DFT results

a hydrogen-like model (on r2SCAN+rVV10's band mass) gives Nb_W in tungstenite (tungsten disulphide) (P63/mmc) (remark: a hydrogen-like estimate) a defect's acceptor level, above the valence-band top of 0.09 eV and a defect's deepest level, from the nearer band edge of 0.09 eV. r2SCAN, against HSE06's band edges predicts that Cl_i in copper selenophosphate (Pmn21) has a defect's acceptor level, above the valence-band top of 0.86 eV and a defect's deepest level, from the nearer band edge of 0.20 eV. r2SCAN+rVV10, against HSE06's band edges gives Sn on Sb's site in Sr5Sb2O2 (Ima2) a defect's acceptor level, above the valence-band top of 0.78 eV and a defect's deepest level, from the nearer band edge of 0.78 eV. r2SCAN, against HSE06's band edges gives Cu_i in eulytite (bismuth orthosilicate) a defect's acceptor level, above the valence-band top of 3.86 eV. a hydrogen-like model (on r2SCAN's band mass) predicts that Y_Ti in Pb3ZrTi2O9 (Pmm2) (remark: a hydrogen-like estimate) has a defect's acceptor level, above the valence-band top of 0.00 eV and a defect's deepest level, from the nearer band edge of 0.00 eV. r2SCAN+rVV10, against HSE06's band edges gives Cu_Zn in Zn2TeSe (P-4m2) a defect's acceptor level, above the valence-band top of 0.72 eV and a defect's deepest level, from the nearer band edge of 0.72 eV. r2SCAN, against HSE06's band edges gives Cu_i in Ga3AlP4 (I-42m) a defect's acceptor level, above the valence-band top of 2.28 eV. r2SCAN, against HSE06's band edges gives Zn_Al in Al4TiO8 (C2/m) a defect's acceptor level, above the valence-band top of 1.34 eV and a defect's deepest level, from the nearer band edge of 1.34 eV. r2SCAN, against HSE06's band edges predicts that As_Se in Be4Te3Se (P-4m2) has a defect's acceptor level, above the valence-band top of 0.20 eV and a defect's deepest level, from the nearer band edge of 0.20 eV. r2SCAN+rVV10, against HSE06's band edges predicts that H_i in Cs2Se2 (Pbam) has a defect's acceptor level, above the valence-band top of 0.80 eV, a defect's deepest level, from the nearer band edge of 0.80 eV and a formation energy of interstitial H⁺ at the valence-band top of 0.83 eV. r2SCAN+rVV10, against HSE06's band edges gives N_i in BeGeSb2 (I-42d) a defect's acceptor level, above the valence-band top of 0.23 eV and a defect's deepest level, from the nearer band edge of 0.23 eV. r2SCAN, against HSE06's band edges predicts that P on Se's site in Al4C2SeS (I-4) has a defect's acceptor level, above the valence-band top of 0.70 eV and a defect's deepest level, from the nearer band edge of 0.70 eV. r2SCAN+rVV10, against HSE06's band edges predicts that Sb_Se in Mg2Cd3Se5 (I-4m2) has a defect's acceptor level, above the valence-band top of 1.25 eV and a defect's deepest level, from the nearer band edge of 1.01 eV. a hydrogen-like model (on r2SCAN+rVV10's band mass) predicts that Cd_As in GeAs2Se4 (R-3m) (remark: a hydrogen-like estimate) has a defect's acceptor level, above the valence-band top of 0.00 eV and a defect's deepest level, from the nearer band edge of 0.00 eV. r2SCAN, against HSE06's band edges gives P_S in ZnAlPS (R3m) a defect's acceptor level, above the valence-band top of 0.51 eV and a defect's deepest level, from the nearer band edge of 0.51 eV. a hydrogen-like model (on r2SCAN+rVV10's band mass) gives Ga_Ge in Ag2ZnGeTe4 (I-4) (remark: a hydrogen-like estimate) a defect's acceptor level, above the valence-band top of 0.03 eV and a defect's deepest level, from the nearer band edge of 0.03 eV. r2SCAN, against HSE06's band edges gives interstitial Cl in YScO3 (Ibca) a defect's acceptor level, above the valence-band top of 1.63 eV. a hydrogen-like model (on r2SCAN+rVV10's band mass) gives Sr_Sc in ScInSe2 (R-3m) (remark: a hydrogen-like estimate) a defect's acceptor level, above the valence-band top of 0.00 eV and a defect's deepest level, from the nearer band edge of 0.00 eV. r2SCAN, against HSE06's band edges predicts that O_Ta in SnTa2O6 (C2/c) has a defect's acceptor level, above the valence-band top of 0.57 eV and a defect's deepest level, from the nearer band edge of 0.76 eV. a hydrogen-like model (on r2SCAN+rVV10's band mass) predicts that Vac_Sb in SbSiTe3 (R-3) (remark: a hydrogen-like estimate) has a defect's acceptor level, above the valence-band top of 0.01 eV and a defect's deepest level, from the nearer band edge of 0.11 eV. r2SCAN+rVV10, against HSE06's band edges predicts that Ag_Ga in Ga7Te10 (R32) has a defect's acceptor level, above the valence-band top of 0.72 eV and a defect's deepest level, from the nearer band edge of 0.72 eV. a hydrogen-like model (on r2SCAN+rVV10's band mass) gives Cd_In in CdInPS (R3m) (remark: a hydrogen-like estimate) a defect's acceptor level, above the valence-band top of 0.06 eV and a defect's deepest level, from the nearer band edge of 0.06 eV. a hydrogen-like model (on r2SCAN's band mass) gives Ba_Sc in scandium(III) selenide (Fddd) (remark: a hydrogen-like estimate) a defect's acceptor level, above the valence-band top of 0.01 eV and a defect's deepest level, from the nearer band edge of 0.01 eV. a hydrogen-like model (on r2SCAN+rVV10's band mass) predicts that Ga_Si in Ge4SiSe6 (Cc) (remark: a hydrogen-like estimate) has a defect's acceptor level, above the valence-band top of 0.03 eV and a defect's deepest level, from the nearer band edge of 0.03 eV.